Simulation summary

orthorhombic Tb₂NiSi(001) surface (No. 38) by the study of adsorption in the RPA (on RPBE's orbitals and structures) -> energy of on-top CO relative to the most favourable alternative site in the random-phase approximation 0.30 eV
In8As7NS32 (I-4) by HSEsol -> volume 25 Å³ per atom